unsaturated bond on a Si atom bonded to three other Si atoms, close to the interface of HfO₂ on Si(001), 0.6 Å into the Si from interface 1, the upper (001) face of Si against HfO2, total charge 0, reaction: Si• + HCl → Si-Cl + H by RPBE + transition-state theory with a kT/h prefactor (remark: one path at one site in one model; the bonds that change differ from those named; the released atom ends up bonded, not free; more than one step, with one saddle converged; no saddle lies above both ends; not checked against measurements) => log10 of the zero-point-corrected reverse rate per second (at 125 °C) -0.8, log10 of the zero-point-corrected reverse rate per second (at 400 °C) 5.0
a Si dangling bond (backed by two O and one Si) near the interface of SiO2 on Si(110), 1.4 Å into the amorphous SiO2 from interface 1, total charge 0, reaction: Si-H + HCl → Si-Cl + H2 by r2SCAN + transition-state theory with a kT/h prefactor (remark: one path at one site in one model; the products have a lower arrangement; not checked against measurements) => log10 of the zero-point-corrected reverse rate per second (at 125 °C) -7.2, log10 of the zero-point-corrected reverse rate per second (at 400 °C) 1.3